Computed values

PBEsol ΔSCF on HSE06 geometries predicts that a Si atom (bonded to 1 O at 1.66 Å and 3 Si at 2.28 to 2.54 Å; 1.3 Å from the defect's centre; 0.9 Å into the Si from the interface) at an O vacancy (charge 0; 0.4 Å into the Si from the interface) in a stack of SiO2 on Si(001) under 1.5% biaxial compression (remark: atoms' shifts narrowly missed their lab check; one small model of the interface; the frozen core made Si's shifts 12% too large in test molecules) has a Si 2p core-level shift (CLS) referenced to the same atom in the defect-free cell of -0.48 eV, a Si 2p initial-state shift referenced to the same atom without the defect of -0.02 eV and a screening part of the defect-induced Si 2p core-level shift (same atom, with vs. without the defect) of -0.46 eV.